DFT results

| Formula | Symmetry | System | Functional | Ionisation energy [eV] |
|---|---|---|---|---|
| BaSiF6 | Fm-3m | (110) surface, 12.1 Å film | PBEsol | 7.54 |
| TlNbOF₄ | C2 | (100) face, 4.6 Å slab | r²SCAN | 8.33 |